Computed values

Crystal & Space group & System & expt. & Functional & Result \\
\hline
Cd$_2$Mn$_3$O$_5$ & I4/mmm, No. 139 & - & - & MACE-MPA-0 (machine-learned potential) & bulk modulus 153 GPa \\
MnP-type FeP & Pnma & +3% biaxial strain in the (010) plane, other dimensions held & unstrained FeP (MnP type, Pnma): ordered moment = 0.41 μB (for Fe, double helix) & WC & largest spin moment on one atom 0.653 μB \\
SrAs$_2$O$_6$ & P-31m, No. 162 & - & - & MACE-MPA-0 (machine-learned potential) & volume 13 Å³/atom \\
bismuth monotelluride (BiTe) & Fm-3m, No. 225 & +1% biaxial strain parallel to (110) & - & GFN1-xTB (tight binding) & energy relative to the unstrained cell 1.175 meV/atom; mean in-plane stress, positive in tension 0.642 GPa \\
Hg$_6$SSe$_5$ & Cm, No. 8 & - & - & PET-OMAD-S (machine-learned potential) & volume 28 Å³/atom \\
MoTiC$_2$ & P3m1, No. 156 & at the lattice parameters of MoSiC$_2$ & - & DFT (PBE) & calculated band gap 0.0 eV \\
MoPt2Si3 & Pmc21 & -1% uniaxial strain along [001] & - & DFT (PBEsol) & longest distance from Mo to its first shell of neighbours 2.914 Å; mean transverse strain 0.258 % \\
WS3 & Pm-3m & -1.2% biaxial strain in the (111) plane & - & PET-OMAD-S (machine-learned potential) & energy relative to the unstrained cell 2.069 meV/atom; mean in-plane stress, positive in tension -1.106 GPa \\